## Ni₂W [I4/mmm]
PBEsol+DMFT results
largest lasting moment of a d shell in the paramagnet: 0.051 μB
largest instantaneous moment of a d shell: 1.051 μB
mass enhancement of the quasiparticles: 1.190

## PuRu [Pm-3m]
DFT (PBEsol) results
remark: doubtful
density of states within about 0.2 eV of the Fermi level: 2.481 states/eV per atom
mean Fermi velocity: 1.674 10⁵ m/s
spin polarisation near the Fermi level: 78.72 %
largest spin moment on one atom: 4.433 μB

## GaIn₂PAs₂ [Imm2]
PBEsol0 results
computed smallest direct gap: 1.356 eV

## Nb₃Hf₃Ge₂Si [P-62m]
SevenNet-0 (machine-learned potential) results
lowest optical phonon at the zone centre (negative if imaginary): 55.48 cm⁻¹